compound	theory	remark	ΔEf (ML 1) per atom vs. unstrained bulk metal, negative for wetting [eV]	energy per atom to add ML 2, referenced to strain-free bulk metal [eV]	energy per atom to add ML 3, referenced to strain-free bulk metal [eV]	Δγ for the first monolayer, bulk-metal reference [J/m2]	monolayer binding energy per adatom, relative to atoms in vacuum, for the first ML (> 0 if bound) [eV]	energy of the substrate-capped first monolayer relative to the uncapped overlayer, per film atom [eV]
coherently strained W on Ag(110)	r²SCAN+rVV10	this method missed its lab check on wetting	3.89	-0.45	0.10	5.30	4.46	-0.95